Relaxed structures from a DFT study of interstitial H near the interface of orthorhombic HfO2(100) on amorphous SiO2

They can include metastable forms and reference structures, such as a clean host or a free molecule. Learned potentials proposed many of the starting structures, and made any amorphous part.

A periodic cell (HHf50O174Si37, charge -1), relaxed in r2SCAN:
262
Lattice="11.2608 0 0 0.0512 11.2991 0 0 0 25.829" pbc="T T T"
O 11.162 10.23 0.017
O 6.705 1.086 0.118
O 2.867 6.022 0.164
O 4.926 7.649 0.224
O 7.232 8.856 0.25
O 9.273 1.918 0.278
O 0.335 6.776 0.316
O 4.864 4.164 0.392
O 2.447 10.929 0.375
Hf 2.396 1.852 0.941
Hf 9.067 4.129 0.935
Hf 1.082 4.969 0.954
Hf 3.545 9.319 1.111
Hf 11.252 8.589 1.183
Hf 6.806 10.701 1.244
Hf 5.872 2.806 1.333
Hf 4.615 5.877 1.295
Hf 10.427 0.624 1.419
Hf 8.193 7.399 1.397
O 8.758 10.72 1.723
O 4.222 1.61 1.758
O 10.856 3.705 1.826
O 6.549 6.21 1.876
O 1.853 8.423 1.878
O 0.951 1.103 2.427
O 7.666 3.33 2.38
O 2.003 3.408 2.408
O 5.318 10.055 2.383
O 9.889 7.913 2.539
O 8.857 5.599 2.555
O 6.462 1.024 2.693
O 3.201 5.575 2.652
O 4.15 7.887 2.664
O 10.998 10.203 2.658
O 0.712 6.119 2.935
O 5.284 4.017 3.005
O 7.479 8.648 2.968
O 3.021 10.678 2.991
O 9.775 1.635 3.088
Hf 4.604 0.526 3.595
Hf 0.252 2.857 3.607
Hf 7.043 5.105 3.63
Hf 2.41 7.298 3.617
Hf 9.24 9.675 3.705
Hf 7.929 1.811 3.991
Hf 3.405 4.064 4.007
Hf 10.258 6.289 4.014
Hf 5.644 8.571 3.968
Hf 1.267 10.855 3.965
O 3.456 1.961 4.413
O 10.278 4.235 4.504
O 5.815 6.484 4.507
O 1.264 8.764 4.487
O 8.073 11.081 4.495
O 0.509 1.298 4.989
O 7.305 3.542 4.994
O 9.547 8.096 5.023
O 5.034 10.325 4.986
O 2.714 5.825 5.11
O 1.653 3.549 5.198
O 8.4 5.849 5.191
O 10.679 10.356 5.228
O 6.149 1.325 5.276
O 3.957 8.035 5.272
O 6.979 8.867 5.617
O 9.135 2.026 5.735
O 4.58 4.224 5.7
O 0.16 6.512 5.717
O 2.451 11.052 5.7
Hf 0.073 8.615 6.241
Hf 2.313 1.806 6.256
Hf 9.024 4.091 6.277
Hf 4.576 6.302 6.273
Hf 6.824 10.898 6.26
Hf 10.33 0.651 6.588
Hf 8.087 7.483 6.588
Hf 3.617 9.635 6.6
Hf 5.887 2.931 6.671
Hf 1.35 5.117 6.652
H 6.533 4.72 6.824
O 10.865 3.951 7.146
O 1.881 8.508 7.116
O 8.659 10.811 7.13
O 4.11 1.74 7.16
O 6.299 6.727 7.272
O 0.85 1.141 7.559
O 9.878 7.938 7.625
O 5.387 10.181 7.575
O 3.158 5.628 7.687
O 7.78 3.272 7.807
O 8.683 5.686 7.761
O 11.027 10.18 7.779
O 6.501 1.129 7.93
O 1.968 3.382 7.904
O 4.156 7.994 7.899
O 0.743 6.215 8.341
O 7.559 8.666 8.343
O 3.065 10.784 8.348
O 9.784 1.639 8.459
O 5.22 3.841 8.477
Hf 6.851 5.148 8.743
Hf 9.231 9.751 8.846
Hf 4.725 0.632 8.906
Hf 0.166 2.861 8.914
Hf 2.465 7.391 8.882
Hf 1.23 10.795 9.122
Hf 10.128 6.397 9.151
Hf 5.707 8.591 9.199
Hf 3.38 4.006 9.349
Hf 7.904 1.899 9.353
O 1.201 8.74 9.648
O 5.637 6.501 9.69
O 10.247 4.319 9.786
O 3.501 1.927 9.964
O 8.246 11.187 9.972
O 0.659 1.22 10.077
O 5.177 10.385 10.143
O 2.695 5.805 10.249
O 9.552 8.158 10.206
O 8.367 5.959 10.342
O 10.686 10.36 10.34
O 7.233 3.712 10.395
O 6.138 1.426 10.579
O 1.579 3.528 10.597
O 3.856 8.144 10.554
O 11.234 6.539 10.982
O 6.921 8.859 10.959
O 9.091 2.195 11.148
O 4.577 4.251 11.068
O 2.275 10.799 11.107
Hf 8.975 4.27 11.44
Hf 4.442 6.356 11.428
Hf 0.103 8.637 11.407
Hf 2.166 1.543 11.486
Hf 6.687 10.88 11.605
Hf 9.91 0.396 11.66
Hf 1.206 5.259 11.822
Hf 8.192 7.519 11.802
Hf 5.886 3.029 12.067
O 6.356 6.299 12.152
O 1.776 8.186 12.295
Hf 3.326 9.424 12.267
O 10.797 3.976 12.468
O 0.264 1.465 12.582
O 8.41 10.995 12.565
O 2.981 5.78 12.813
O 3.459 1.023 12.944
O 8.758 5.771 12.948
O 9.857 8.145 12.86
O 10.952 10.284 12.91
O 5.138 10.34 13.017
O 6.082 1.241 13.081
O 1.887 3.262 13.222
O 7.455 3.761 13.205
O 4.599 7.684 13.173
Si 0.269 2.865 13.366
O 7.276 8.213 13.538
O 4.547 3.408 13.585
Si 6.086 7.172 13.562
Si 4.779 0.499 13.729
O 0.769 5.822 13.759
Si 10.3 9.248 13.986
Si 7.806 5.111 14.11
O 2.714 9.824 14.153
Si 3.152 3.483 14.346
Si 2.252 6.089 14.298
O 6.476 5.956 14.613
O 11.004 2.693 14.839
O 0.302 8.7 14.822
O 9.173 9.601 15.097
O 2.858 4.849 15.155
O 2.522 7.399 15.181
Si 1.882 8.891 15.151
O 4.759 0.657 15.364
O 2.833 2.319 15.441
O 8.711 4.955 15.443
O 0.39 0.293 15.94
Si 11.04 1.764 16.156
Si 4.085 1.808 16.32
O 9.487 7.346 16.412
O 5.02 3.145 16.495
O 9.486 1.558 16.563
Si 9.189 8.937 16.587
Si 9.395 5.758 16.68
O 1.813 9.502 16.677
O 10.794 5.016 17.033
Si 0.582 10.454 17.111
O 7.469 3.086 17.247
O 0.558 2.621 17.287
O 7.763 9.143 17.389
O 10.425 9.666 17.369
Si 6.009 3.585 17.693
O 3.673 1.377 17.839
Si 8.657 2.17 17.8
Si 11.051 3.801 18.087
O 6.065 5.159 18.106
O 8.605 5.56 18.064
O 0.916 11.285 18.467
O 8.002 0.956 18.63
O 9.691 3.09 18.658
Si 7.056 8.903 18.855
O 5.552 2.754 19.002
Si 7.312 5.8 18.961
O 5.443 9.051 19.147
Si 4.248 1.849 19.299
O 0.666 4.304 19.322
O 7.289 7.37 19.261
O 1.258 6.889 19.659
Si 8.408 0.092 19.927
O 7.777 9.932 19.876
Si 0.328 10.935 19.929
O 10.039 11.272 20.002
O 4.724 0.549 20.108
O 0.522 9.354 20.063
O 3.286 2.664 20.343
Si 1.156 5.424 20.345
O 7.457 5.057 20.383
O 3.065 8.726 20.373
Si 1.533 8.222 20.545
Si 4.673 8.781 20.573
O 2.631 5.103 20.887
O 0.986 0.467 21.101
O 7.958 0.903 21.223
O 5.076 4.359 21.161
O 5.173 7.428 21.315
Si 3.565 3.905 21.389
O 0.182 5.506 21.642
Si 4.686 0.185 21.69
Si 6.573 4.624 21.661
O 5.058 9.913 21.673
O 1.076 7.923 22.073
O 7.216 3.271 22.239
O 3.257 0.45 22.327
Si 7.232 1.675 22.403
Si 1.686 0.68 22.526
O 5.74 1.073 22.533
O 6.487 5.775 22.8
Si 0.452 6.607 22.81
Si 5.446 7.02 22.866
O 3.378 3.675 22.987
O 1.39 2.159 23.115
O 4.069 6.682 23.623
O 10.348 6.769 23.65
O 1.235 10.896 23.631
O 8.098 1.407 23.746
O 6.15 8.221 23.719
O 1.609 6.198 23.842
Si 2.513 2.862 24.102
Si 2.812 6.96 24.647
O 3.311 1.744 24.926
O 2.641 8.489 25.132
Si 7.906 1.93 25.24
Si 10.138 6.443 25.243
Si 5.85 8.684 25.224
Si 1.148 11.073 25.222
O 1.874 3.591 25.46
O 10.631 4.794 25.485
O 7.412 3.432 25.578
O 5.182 10.112 25.602
O 0.585 1.244 25.731
O 8.588 5.901 25.784
O 9.641 7.992 25.824

A periodic cell (HHf50O174Si37, charge +1), relaxed in r2SCAN:
262
Lattice="11.2608 0 0 0.0512 11.2991 0 0 0 25.829" pbc="T T T"
O 9.619 7.975 -0.001
O 11.13 10.232 0.025
O 6.697 1.079 0.148
O 2.857 6.01 0.16
O 4.917 7.639 0.193
O 9.256 1.915 0.299
O 0.312 6.762 0.312
O 7.22 8.834 0.258
O 2.426 10.898 0.33
O 4.835 4.126 0.441
Hf 2.363 1.856 0.89
Hf 9.069 4.112 0.948
Hf 1.07 4.967 0.932
Hf 3.496 9.236 0.991
Hf 11.22 8.578 1.173
Hf 6.795 10.676 1.225
Hf 4.607 5.875 1.275
Hf 10.412 0.616 1.419
Hf 5.871 2.779 1.357
Hf 8.18 7.374 1.398
O 4.189 1.565 1.711
O 8.735 10.72 1.746
O 10.874 3.675 1.83
O 1.825 8.368 1.847
O 6.542 6.184 1.878
O 5.277 10.005 2.32
O 0.934 1.083 2.444
O 7.673 3.307 2.422
O 2.044 3.368 2.449
O 8.855 5.579 2.575
O 4.132 7.867 2.625
O 9.871 7.904 2.554
O 6.416 0.995 2.746
O 3.233 5.553 2.671
O 10.965 10.188 2.663
O 0.72 6.089 2.937
O 2.916 10.59 2.934
O 5.309 3.966 3.049
O 7.463 8.653 2.985
O 9.762 1.623 3.116
Hf 4.45 0.377 3.394
Hf 0.285 2.847 3.6
Hf 7.033 5.094 3.65
Hf 2.402 7.291 3.593
Hf 9.209 9.668 3.706
Hf 5.615 8.55 3.936
Hf 7.936 1.823 3.983
Hf 3.455 4.059 4.021
Hf 10.27 6.285 4.012
Hf 1.191 10.836 3.984
O 3.666 1.91 4.504
O 10.324 4.22 4.517
O 5.808 6.507 4.476
O 1.227 8.744 4.484
O 8.032 11.083 4.533
O 0.505 1.299 5.018
O 9.52 8.09 5.046
O 5.059 10.358 4.958
O 7.281 3.563 5.069
O 2.746 5.81 5.113
H 5.139 1.529 5.18
O 1.735 3.499 5.212
O 8.447 5.81 5.2
O 3.927 8.073 5.23
O 10.664 10.353 5.243
O 6.104 1.36 5.399
O 4.678 4.272 5.739
O 0.174 6.511 5.725
O 6.905 8.793 5.686
O 2.466 11.052 5.675
O 9.101 2.02 5.756
Hf 2.324 1.786 6.292
Hf 9.091 4.083 6.279
Hf 4.564 6.351 6.274
Hf 0.077 8.605 6.258
Hf 6.844 10.8 6.286
Hf 10.326 0.652 6.61
Hf 8.102 7.401 6.593
Hf 3.642 9.659 6.591
Hf 1.378 5.116 6.652
Hf 5.878 3.005 6.791
O 10.916 3.95 7.15
O 6.412 6.191 7.11
O 1.923 8.543 7.118
O 4.144 1.8 7.203
O 8.644 10.785 7.156
O 0.849 1.142 7.575
O 9.879 7.947 7.63
O 5.397 10.23 7.63
O 3.164 5.652 7.685
O 7.663 3.472 7.757
O 8.775 5.695 7.821
O 4.282 7.963 7.829
O 11.005 10.192 7.799
O 1.997 3.389 7.924
O 6.524 1.2 7.971
O 0.785 6.242 8.333
O 7.505 8.544 8.319
O 3.079 10.82 8.339
O 9.755 1.737 8.418
O 5.262 3.992 8.475
Hf 0.195 2.889 8.94
Hf 6.969 5.25 8.942
Hf 2.519 7.417 8.865
Hf 9.209 9.715 8.875
Hf 4.749 0.67 8.952
Hf 1.236 10.797 9.133
Hf 10.199 6.417 9.178
Hf 5.691 8.689 9.293
Hf 7.926 1.935 9.365
Hf 3.405 4.045 9.37
O 1.214 8.736 9.634
O 5.692 6.604 9.685
O 10.279 4.34 9.812
O 8.247 11.224 9.943
O 3.534 1.97 9.983
O 0.65 1.236 10.084
O 2.723 5.839 10.249
O 9.576 8.157 10.218
O 5.144 10.453 10.235
O 10.683 10.359 10.34
O 7.285 3.727 10.411
O 8.402 5.976 10.389
O 3.878 8.187 10.504
O 6.171 1.468 10.608
O 1.608 3.549 10.61
O 6.981 8.931 10.95
O 11.271 6.553 11.013
O 4.634 4.311 11.059
O 2.258 10.819 11.093
O 9.127 2.209 11.155
Hf 4.449 6.404 11.438
Hf 0.149 8.652 11.428
Hf 2.181 1.556 11.501
Hf 9.023 4.277 11.496
Hf 9.97 0.414 11.673
Hf 6.723 10.939 11.656
Hf 8.223 7.557 11.843
Hf 1.241 5.273 11.859
Hf 5.898 3.056 12.107
O 6.371 6.352 12.144
O 1.844 8.213 12.271
Hf 3.358 9.497 12.295
O 10.829 3.989 12.503
O 0.304 1.483 12.592
O 8.456 11.036 12.57
O 3.027 5.795 12.828
O 3.486 0.979 12.925
O 9.893 8.168 12.867
O 10.993 10.295 12.918
O 8.771 5.8 12.972
O 6.101 1.267 13.11
O 4.617 7.738 13.146
O 5.2 10.351 13.06
O 1.908 3.276 13.244
O 7.47 3.796 13.207
Si 0.294 2.87 13.404
O 7.29 8.257 13.538
O 4.542 3.403 13.577
Si 6.097 7.215 13.563
Si 4.805 0.506 13.762
O 0.816 5.848 13.775
Si 10.343 9.261 14.01
Si 7.812 5.142 14.135
O 2.737 9.854 14.158
Si 2.3 6.108 14.322
Si 3.166 3.49 14.38
O 6.474 5.993 14.604
O 0.353 8.69 14.809
O 10.994 2.669 14.854
O 9.211 9.602 15.111
O 2.894 4.864 15.175
O 2.592 7.426 15.177
Si 1.923 8.906 15.167
O 4.766 0.666 15.385
O 2.838 2.312 15.445
O 8.701 4.959 15.461
O 0.386 0.272 15.948
Si 11.024 1.737 16.178
Si 4.083 1.811 16.347
O 9.506 7.338 16.397
O 5.009 3.154 16.502
O 9.471 1.532 16.578
Si 9.208 8.925 16.603
Si 9.406 5.756 16.698
O 1.846 9.508 16.684
O 10.8 4.996 17.026
Si 0.601 10.441 17.127
O 7.46 3.083 17.239
O 0.552 2.598 17.295
O 7.782 9.128 17.398
O 10.457 9.635 17.38
Si 6.007 3.59 17.701
Si 8.639 2.163 17.81
O 3.665 1.375 17.855
Si 11.046 3.784 18.09
O 6.074 5.163 18.105
O 8.62 5.569 18.079
O 0.942 11.262 18.48
O 7.965 0.968 18.65
O 9.68 3.085 18.656
Si 7.058 8.895 18.863
O 5.543 2.759 19.007
Si 7.319 5.798 18.97
O 5.441 9.043 19.142
Si 4.244 1.851 19.314
O 0.669 4.288 19.316
O 7.291 7.365 19.28
O 1.22 6.888 19.657
Si 8.398 0.089 19.929
O 7.771 9.93 19.881
Si 0.317 10.934 19.932
O 10.032 11.281 19.956
O 4.718 0.551 20.124
O 0.503 9.358 20.117
O 3.275 2.666 20.349
Si 1.137 5.418 20.335
O 7.462 5.034 20.381
O 3.052 8.704 20.357
Si 1.52 8.211 20.551
Si 4.66 8.766 20.558
O 2.613 5.114 20.891
O 0.961 0.493 21.093
O 5.064 4.37 21.153
O 7.973 0.877 21.251
O 5.161 7.41 21.3
Si 3.554 3.917 21.377
O 0.154 5.484 21.63
Si 4.67 0.166 21.699
Si 6.568 4.604 21.65
O 5.026 9.891 21.673
O 1.094 7.885 22.089
O 7.186 3.245 22.241
O 3.238 0.441 22.339
Si 7.217 1.651 22.407
Si 1.667 0.683 22.512
O 5.734 1.033 22.554
O 6.488 5.753 22.796
Si 0.436 6.573 22.797
Si 5.446 6.994 22.84
O 3.372 3.686 22.983
O 1.373 2.158 23.118
O 4.068 6.65 23.609
O 1.188 10.898 23.614
O 10.338 6.748 23.651
O 6.159 8.19 23.7
O 8.08 1.408 23.766
O 1.583 6.132 23.842
Si 2.504 2.866 24.076
Si 2.797 6.903 24.603
O 3.297 1.75 24.916
O 2.615 8.44 25.086
Si 10.12 6.425 25.234
Si 5.857 8.669 25.191
Si 1.113 11.063 25.198
Si 7.889 1.928 25.251
O 1.859 3.583 25.456
O 10.616 4.774 25.497
O 7.39 3.422 25.628
O 5.184 10.094 25.56
O 0.563 1.234 25.737
O 8.578 5.881 25.799

A periodic cell (HHf50O174Si37, charge -1), relaxed in r2SCAN:
262
Lattice="11.2608 0 0 0.0512 11.2991 0 0 0 25.829" pbc="T T T"
O 9.657 7.996 0.012
O 11.168 10.242 0.033
O 6.711 1.097 0.121
O 2.886 6.034 0.166
O 4.941 7.66 0.208
O 9.283 1.924 0.29
O 0.356 6.785 0.32
O 7.245 8.864 0.268
O 4.864 4.162 0.432
O 2.454 10.932 0.388
Hf 2.427 1.843 0.971
Hf 9.083 4.142 0.955
Hf 1.101 4.978 0.965
Hf 3.555 9.315 1.094
Hf 11.272 8.594 1.191
Hf 6.809 10.718 1.244
Hf 4.628 5.902 1.299
Hf 10.437 0.636 1.437
Hf 5.889 2.814 1.363
Hf 8.207 7.399 1.413
O 4.253 1.604 1.803
O 10.883 3.722 1.83
O 8.757 10.723 1.765
O 6.572 6.18 1.853
O 1.871 8.425 1.886
O 5.262 10.079 2.322
O 0.96 1.102 2.438
O 2.033 3.398 2.434
O 7.684 3.356 2.407
O 8.872 5.613 2.571
O 4.18 7.898 2.641
O 9.923 7.913 2.554
O 6.533 1.027 2.703
O 3.237 5.564 2.671
O 11.001 10.21 2.673
O 0.737 6.103 2.94
O 5.304 3.985 3.049
O 7.504 8.613 2.991
O 3.022 10.681 3.038
O 9.784 1.69 3.073
Hf 4.675 0.487 3.628
Hf 0.271 2.857 3.606
Hf 7.027 5.131 3.648
Hf 2.46 7.305 3.622
Hf 9.257 9.677 3.704
Hf 7.961 1.862 4.014
Hf 3.427 4.034 4.019
Hf 10.285 6.292 4.005
Hf 5.632 8.674 3.988
Hf 1.277 10.829 3.986
H 6.553 10.393 4.16
O 3.477 1.919 4.46
O 10.303 4.239 4.506
O 5.804 6.514 4.473
O 1.241 8.71 4.488
O 8.409 11.222 4.656
O 0.464 1.289 4.983
O 7.257 3.578 5.054
O 2.725 5.787 5.111
O 9.501 8.091 5.053
O 6.146 1.285 5.247
O 1.666 3.52 5.219
O 8.433 5.822 5.196
O 3.901 8.03 5.244
O 4.741 10.348 5.155
O 10.731 10.296 5.254
O 4.644 4.239 5.724
O 0.149 6.494 5.739
O 6.844 8.74 5.733
O 9.143 2.11 5.776
O 2.304 11.009 5.797
Hf 6.776 10.78 6.107
Hf 4.551 6.324 6.245
Hf 2.258 1.759 6.265
Hf 9.063 4.109 6.284
Hf 0.065 8.585 6.256
Hf 10.231 0.593 6.532
Hf 8.082 7.384 6.597
Hf 5.826 2.853 6.651
Hf 1.354 5.102 6.651
Hf 3.58 9.634 6.662
O 6.384 6.188 7.107
O 1.875 8.471 7.147
O 4.087 1.718 7.17
O 10.883 3.976 7.169
O 8.556 10.752 7.166
O 0.744 1.139 7.558
O 9.857 7.918 7.637
O 7.595 3.444 7.702
O 3.137 5.627 7.683
O 5.406 10.203 7.67
O 8.732 5.673 7.826
O 10.946 10.167 7.8
O 1.965 3.353 7.916
O 4.244 7.935 7.856
O 6.466 1.198 7.952
O 9.694 1.721 8.421
O 5.22 3.927 8.418
O 0.755 6.212 8.361
O 7.489 8.472 8.361
O 3.035 10.788 8.389
Hf 4.722 0.631 8.927
Hf 0.144 2.857 8.904
Hf 6.899 5.198 8.89
Hf 2.479 7.382 8.871
Hf 9.146 9.704 8.853
Hf 1.165 10.792 9.11
Hf 10.158 6.403 9.171
Hf 7.87 1.92 9.315
Hf 3.395 4.013 9.323
Hf 5.662 8.678 9.273
O 1.189 8.73 9.642
O 5.647 6.565 9.678
O 10.247 4.322 9.812
O 8.195 11.209 9.948
O 3.498 1.944 9.966
O 0.605 1.219 10.085
O 2.704 5.802 10.247
O 9.548 8.141 10.225
O 10.637 10.346 10.332
O 5.091 10.428 10.263
O 7.247 3.701 10.394
O 8.359 5.954 10.377
O 3.846 8.16 10.522
O 6.129 1.446 10.607
O 1.57 3.524 10.604
O 4.611 4.277 11.046
O 11.25 6.544 11.01
O 6.946 8.915 10.962
O 2.215 10.809 11.103
O 9.081 2.197 11.15
Hf 4.434 6.374 11.422
Hf 0.119 8.646 11.411
Hf 2.151 1.547 11.475
Hf 8.991 4.258 11.466
Hf 6.694 10.925 11.643
Hf 9.929 0.413 11.652
Hf 1.216 5.248 11.825
Hf 8.198 7.537 11.819
Hf 5.879 3.036 12.08
O 6.354 6.324 12.143
Hf 3.336 9.484 12.249
O 1.807 8.219 12.287
O 10.796 3.981 12.496
O 0.267 1.475 12.595
O 8.428 11.027 12.572
O 2.992 5.785 12.809
O 3.458 1.001 12.923
O 9.864 8.159 12.868
O 10.964 10.296 12.906
O 8.755 5.785 12.96
O 6.075 1.257 13.112
O 4.596 7.708 13.149
O 5.159 10.344 13.062
O 1.885 3.271 13.236
O 7.446 3.778 13.207
Si 0.271 2.868 13.388
O 7.272 8.232 13.541
O 4.531 3.41 13.578
Si 6.077 7.194 13.554
Si 4.77 0.502 13.749
O 0.782 5.838 13.759
Si 10.315 9.264 13.988
Si 7.796 5.129 14.116
O 2.723 9.856 14.142
Si 2.264 6.109 14.294
Si 3.147 3.499 14.357
O 6.461 5.974 14.605
O 0.32 8.714 14.817
O 11.003 2.694 14.858
Si 1.9 8.914 15.139
O 9.19 9.614 15.104
O 2.869 4.872 15.158
O 2.546 7.423 15.165
O 4.74 0.67 15.381
O 2.828 2.338 15.453
O 8.693 4.968 15.451
O 0.398 0.3 15.954
Si 11.041 1.767 16.177
Si 4.076 1.825 16.337
O 9.497 7.353 16.408
O 5.021 3.156 16.502
O 9.49 1.559 16.589
Si 9.207 8.945 16.591
Si 9.396 5.766 16.681
O 1.836 9.516 16.669
O 10.794 5.017 17.027
Si 0.603 10.457 17.12
O 0.561 2.627 17.304
O 7.47 3.091 17.258
O 7.782 9.155 17.393
O 10.45 9.663 17.374
Si 6.011 3.594 17.701
Si 8.659 2.181 17.822
O 3.665 1.397 17.855
Si 11.054 3.814 18.096
O 6.07 5.17 18.106
O 8.613 5.571 18.067
O 0.945 11.282 18.477
O 8 0.975 18.659
O 9.694 3.107 18.671
Si 7.074 8.914 18.859
O 5.549 2.767 19.01
Si 7.318 5.81 18.962
O 5.461 9.068 19.152
Si 4.248 1.86 19.316
O 0.675 4.329 19.321
O 7.299 7.38 19.26
O 1.289 6.903 19.672
Si 8.427 0.097 19.942
O 7.804 9.934 19.881
Si 0.349 10.945 19.94
O 10.06 11.288 19.988
O 4.727 0.556 20.116
O 0.539 9.364 20.084
O 3.291 2.667 20.367
O 7.462 5.065 20.381
Si 1.168 5.437 20.356
O 3.087 8.744 20.39
Si 1.557 8.235 20.563
Si 4.697 8.793 20.582
O 2.634 5.101 20.912
O 0.997 0.481 21.114
O 5.083 4.362 21.17
O 7.984 0.885 21.253
O 5.198 7.437 21.316
Si 3.574 3.908 21.414
O 0.183 5.525 21.642
Si 4.7 0.192 21.7
Si 6.584 4.626 21.662
O 5.091 9.923 21.68
O 1.1 7.93 22.089
O 7.238 3.273 22.226
O 3.269 0.437 22.34
Si 7.248 1.681 22.413
Si 1.701 0.686 22.542
O 5.75 1.091 22.535
O 6.502 5.773 22.803
Si 0.466 6.614 22.82
Si 5.468 7.025 22.868
O 3.404 3.677 23.013
O 1.418 2.165 23.133
O 4.085 6.692 23.617
O 1.239 10.907 23.646
O 10.366 6.782 23.662
O 6.186 8.218 23.719
O 8.108 1.427 23.76
O 1.626 6.189 23.842
Si 2.539 2.862 24.13
Si 2.826 6.962 24.643
O 3.335 1.741 24.951
O 2.646 8.492 25.12
Si 5.876 8.694 25.219
Si 1.153 11.087 25.237
Si 7.915 1.946 25.255
Si 10.156 6.449 25.254
O 1.901 3.59 25.486
O 10.652 4.802 25.494
O 7.423 3.445 25.603
O 5.204 10.122 25.572
O 0.6 1.257 25.75
O 8.609 5.904 25.792
